First-principles data

SbPO2F6 [P-1] by r²SCAN+rVV10 -> 2p-projected electron count per O site in the occupied bands 5.0, centroid of the occupied O 2p PDOS (E_VBM = 0) -2.33 eV, 2p-projected electron count per F site in the occupied bands 5.5, centroid of the occupied F 2p PDOS (E_VBM = 0) -2.31 eV
Tl3Bi3TiSe8 [R-3m] by r²SCAN+rVV10 -> 6s-projected electron count per Tl site in the occupied bands 1.9, centroid of the occupied Tl 6s PDOS (E_VBM = 0) -4.67 eV, 6p-projected electron count per Tl site in the occupied bands 1.0, 6s-projected electron count per Bi site in the occupied bands 2.0, centroid of the occupied Bi 6s PDOS (E_VBM = 0) -10.39 eV, 6p-projected electron count per Bi site in the occupied bands 2.3
NbRuAs [P-62m] by r²SCAN -> total magnetic moment per atom 0.2 Bohr magnetons per atom
lead manganese tungstate (Pb2MnWO6) [Fm-3m] by r²SCAN+U shifted to the HSE06 gap -> refractive index extrapolated to infinite wavelength 2.47, high-frequency dielectric constant 6.09, index of refraction n for 589 nm light 2.59, optical absorption edge at 1 μm⁻¹ (direct transitions only) 2.75 eV, computed absorption edge offset above E_g 0.26 eV, optical absorption edge at 10 μm⁻¹ (direct transitions only) 4.19 eV
Hf2CoB2 [P4/mbm] by r²SCAN -> average interband contribution to Im(ε) in the 800–2500 nm range 24
ZrTaMnRu [P4mm] by r²SCAN -> abs. cross section per particle volume (small sphere in water, 400–700 nm) 7.6 μm²/μm³, abs. cross section per particle volume (small sphere in water, 700–1350 nm) 3.7 μm²/μm³
CoNiCu [P3m1] by r²SCAN -> unscreened intraband plasma energy 5.08 eV, minimum Drude plasma frequency over polarization directions 2.74 eV, lowest plasmon energy 11.27 eV, Q_LSP (−ε′/ε″) at 633 nm 0.63, solar absorptance of an opaque sample 29 %, visible transmittance T_vis at a film thickness of 10 nm 20 %
SrPdCuZn [R3m] by r²SCAN -> magnitude of C_Q(Pd) 129 MHz, highest NQR transition frequency for Pd 38.7 MHz, EFG V_zz (Cu) 5.56 ×10²¹ V/m², copper electric field gradient (EFG) asymmetry parameter 0.00, magnitude of C_Q(Cu) 29.6 MHz, highest NQR transition frequency for Cu 14.8 MHz
BaAg5Se4 [Immm] by r²SCAN+rVV10 -> abs. cross section per particle volume (small sphere in water, 400–700 nm) 7.4 μm²/μm³, abs. cross section per particle volume (small sphere in water, 700–1350 nm) 12 μm²/μm³
WPdPt14 [P4/mmm] by r²SCAN -> CIELAB lightness L* 89, color coordinate a* 1, b* coordinate in CIELAB colour space 1, chroma in the CIE L*a*b* colour space 2
CsCuCrF6 [Imma] by r²SCAN+U (remark: elastically unstable) -> stiffness coefficient c44 -1.5 GPa, stiffness coefficient c55 28.0 GPa, stiffness coefficient c66 14.7 GPa
InIrO4 [P2_1/c] by r²SCAN -> density of states at the Fermi level 0.16 per eV per atom